Calculated properties

Compound	Symmetry	System	Method	Remark	Result
cubic ZrN	No. 225	Sb incorporated on the Zr sublattice	optB86b-vdW on r2SCAN geometries	not checked against measurements	solution energy (against bulk Sb and bulk Zr) 6.95 eV
hexagonal Pd2Si	No. 189	Ta interstitial	RPBE on r2SCAN geometries	not checked against measurements	solution energy (against bulk Ta) 1.28 eV
orthorhombic TiSi	No. 62	He interstitial, most stable site, He next to 4 Ti and 2 Si, He taken from He gas	r2SCAN	not checked against measurements	solution energy (without zero-point energy) 3.90 eV; solution energy (with zero-point energy) 3.99 eV
Ta2AlC	P63/mmc	interstitial In	RPBE on r2SCAN geometries	not checked against measurements; it pushes an atom of Al off its site	solution energy (against bulk In) 2.96 eV
orthorhombic ZrSi2	No. 63	Au incorporated on the Si sublattice, the lowest of the inequivalent sites, rich limits set by the pure elements or spontaneous vacancies, ignoring other compounds	PBEsol on r2SCAN geometries	not checked against measurements	solution energy (Zr-rich, Au from bulk Au) -1.20 eV; solution energy (Si-rich, Au from bulk Au) -0.06 eV
tetragonal Ru2Al3	No. 139	Ir incorporated on the Al sublattice, the lowest of the inequivalent sites, rich limits set by the pure elements or spontaneous vacancies, ignoring other compounds	RPBE on r2SCAN geometries	not checked against measurements	solution energy (Ru-rich, Ir from bulk Ir) 0.73 eV; solution energy (Al-rich, Ir from bulk Ir) 1.86 eV
Ti3SiC2	P63/mmc	Ir on Ti's site, the lowest of the inequivalent sites	r2SCAN	not checked against measurements	solution energy (against bulk Ir and bulk Ti) 2.24 eV
trigonal Ni2Al3	No. 164	Cd incorporated on the Al sublattice, the lowest of the inequivalent sites	PBEsol on r2SCAN geometries	not checked against measurements	solution energy (against bulk Cd and bulk Al) 1.37 eV
amorphous Y2Si2O7	-	one H2O molecule, at one cell's lowest site, centred 2.37 Å from the nearest atom of the undisturbed glass, closest contact H to O 1.75 Å	r2SCAN on r2SCAN+rVV10 geometries	not checked against measurements; a learned potential made the glass; for the intact gas, which may also react with the glass	solution energy (from the free gas, negative if bound) -0.87 eV
IrO2	P42/mnm	Sc on Ir's site, rich limits set by the pure elements or spontaneous vacancies, ignoring other compounds	r2SCAN	not checked against measurements	solution energy (Ir-rich, Sc from bulk Sc) -6.73 eV; solution energy (O-rich, Sc from bulk Sc) -9.59 eV
cubic Mo3Si	No. 223	Cr interstitial	RPBE on r2SCAN geometries	not checked against measurements	solution energy (against bulk Cr) 5.55 eV
additional lanthanum atom in the amorphous Ni50Ta50 matrix	-	relaxed from the largest voids, mean over sites	PBEsol on r2SCAN geometries	not checked against measurements; a learned potential made the glass	solution energy (against bulk La) 2.49 eV; solution energy at the easiest hop's saddle (against bulk La) 4.27 eV